Simulation summary

Compound & Space group & Theory & Highest polar LO phonon frequency [1/cm] \\
\hline
CoI12Y7 & R-3, #148 & r2SCAN and r2SCAN+rVV10 & 269 \\
Co2O7P2 & P-1, #2 & PBEsol+U & 1201 \\
Se4V2Zr & Cm, #8 & r2SCAN and PBEsol+U & 283 \\
Cu3PSSe3 & Cm, #8 & r²SCAN & 421 \\
Cs2F6NaTl & Fm-3m, #225 & r²SCAN & 432 \\
Cu2Se3Ti & C2/m, #12 & r²SCAN & 328 \\
BaNaP & P-62m, #189 & r2SCAN and r2SCAN+rVV10 & 262 \\
HfSe8Zr3 & R-3m, #166 & r2SCAN and r2SCAN+rVV10 & 263 \\